First-principles data

r²SCAN+rVV10 run on clean (100) surface of NiO, etch step *OH + *OH → *O + H2O(g) (H2O forming from OH and a neighbouring OH; once the site has reacted with 2 HCl), surface unit cell of 1.38 nm² (remark: not checked against measurements; no Hubbard U; the initial surface may have a lower form) finished: kinetic barrier = 1.64 eV, reverse activation energy from the adsorbed products = 0.45 eV
r²SCAN+rVV10 run on gaseous 2,2,6,6-tetramethyl-3,5-heptanedione (enol) (Hthd), C atom (bonded to 3 H and C; C-C 1.54 Å; the lower in binding energy of 2 such; one of 3 alike), isolated-molecule calculation finished: d(C–H) = 1.09 Å
DFT-r2SCAN run on (Mg, Sn)-codoped w-AlN with Mg on 4.17% and Sn on 4.17% of cation sites, single-domain, fully relaxed Al₄₄Mg₂Sn₂N₄₈ supercell, one special quasi-random structure (remark: not checked against measurements) finished: e33 = 1.49 C/m², e31 = -0.59 C/m², e15 = -0.32 C/m², clamped-film piezoelectric coefficient e31,f = -1.02 C/m²
optB88-vdW//rev-vdW-DF2 run on reaction Si2Cl6* → 2 SiCl3* on Si-terminated NbSi2(10-12) precovered with 3.9 CH3O per nm², 1.53 nm² surface supercell (remark: the same calculation in rev-vdW-DF2 missed its lab check on clean surfaces' barriers; the surface itself rearranges; the layer rearranges into a higher form than its reference, and a lower one may exist; only an estimate, as no saddle converged) finished: transition-state level on the energy profile, with the gas-phase reactant as zero = -0.16 eV
r²SCAN+rVV10 run on 180° domain wall of (110) orientation in Hf₀.₅Zr₀.₅O₂ in its polar orthorhombic Pca2_1 structure, with the tetragonal pattern reversed and the polar layers shifted by half a cell, cations ordered in planes that alternate along c (remark: not checked against measurements) finished: polarization jump across the domain wall, O kept within its cation tetrahedron = 107.8 μC cm⁻², excess length normal to the domain wall = 1 pm
RPBE//rev-vdW-DF2 run on NH* → H* + N* on NH-precovered Mo(110) (7.1 NH/nm²), 1.12 nm² surface supercell (remark: not checked against measurements; the layer rearranges into a higher form than its reference, and a lower one may exist; the layer has a lower arrangement that the search missed; the search may have missed a lower arrangement of the layer) finished: reaction energy E_rxn, non-interacting separate adsorbates = -0.16 eV
LAK on r²SCAN geometries run on amorphous Ga-Zn oxide (Ga:Zn = 1:2), O atom (bonded to 2 Ga and 1 Zn; 3.52 Å from the defect) at an O vacancy (charge 0; the missing O was bonded to 1 Ga and 2 Zn; nearest metals Zn at 1.4 Å, Ga at 1.5 Å, Zn at 2.2 Å, Ga at 3.2 Å and Ga at 3.5 Å) (remark: such values missed their lab check; a learned potential made the glass) finished: oxygen-17 quadrupolar coupling C_Q = 5.04 MHz
HISS run on (C_O + H) near the a-SiO₂/a-InGaZnO₄ interface (model 2), distance from interface 1 into the amorphous SiO₂: 1.7 Å (remark: one site in one model; the passivant doesn't stay bonded at the defect; its depth differs with its charge; not checked against measurements) finished: binding energy with respect to atomic H (positive = exothermic binding), q = +2 → +2 = 3.51 eV
transition-state theory on optB88-vdW//r²SCAN+rVV10 run on amorphous SiO₂ with 4.1×10¹⁴ OH/cm², (benzene)(1,3-cyclohexadiene)ruthenium adsorbed on a full inhibitor layer of acetic acid (bound by AcOH + OH* → C2H3O2* + H2O; 3.4 per nm²), less one molecule per cell,, at a gas pressure of 10 Pa, in a 1.45 nm² simulation cell (remark: not checked against measurements; one patch of a glass that a learned potential made; the slab has a lower form; with estimated vibrations) finished: log10 of the equilibrium fractional coverage by the intact molecule at 250 °C, ignoring reactions = -5.9
DFT-PBEsol run on CuAl₂ in I4/mcm, V_Cu-V_Al divacancy (remark: the same calculation in r2SCAN missed its lab check on diffusion in compounds) finished: migration energy along the c axis = 0.51 eV, activation energy for diffusion along c (formation + migration), stoichiometric crystal at 300 °C = 2.63 eV
r²SCAN on r²SCAN+rVV10 geometries run on bare TiN(100), C atom (bonded to 3 H and C) of intact adsorbed HexSH, coverage 0.86 per nm² (remark: the hole is probably overscreened in this small cell) finished: final-state partial charge on C from Bader analysis, including the charge of the core hole = -1.17 e, screening electrons gained by the adsorbate with the core hole (Bader count, which overstates charge transfer) = 0.56
B2GP-PLYP-D3(BJ)//ωB97X-D3(BJ) run on the gas-phase dissociation Ru(MeCp)H → RuH + MeCp (remark: not checked against measurements) finished: ΔE_diss(0 K) = 4.09 eV